r²SCAN+SOC gives the point defect Ta_i (q = 0) in Cs2TaBr6 (Fm-3m) (supercell of 36 atoms) a near-Fermi-level density of states (DOS, window half-width ≈ 0.4 eV) of 0.534 states/eV per atom.
PET-OMAD-S (machine-learned potential) predicts that Ti3MoGa2 (Cmmm) has a cell volume per atom of 15.2 Å3/atom.